r²SCAN+rVV10 gives Zn3Mg7Cs10As10 [Pmm2] a theoretical density of 4.13 g/cm3, an E_compound − E_competing phases of 123 meV/atom and a cohesion energy of 2.52 eV per atom.
HSE06 hybrid DFT gives AlZn2MgCuSe2S3 [C2221] an atomic volume of 21.2 A^3/atom.